Computed values

compound, symmetry, case, method, theoretical band gap [eV]
trigonal Pt3Se4Te2, P3m1, 2 GPa, HSE06+D3(BJ), 0.00